DFT results

Crystal  Space group  Functional  Elastic constant (C44) [GPa]  Elastic constant (C55) [GPa]  Elastic constant (C66) [GPa]
Ca2InAlSe5  Cmc21  r²SCAN+rVV10  22.2  31.3  23.0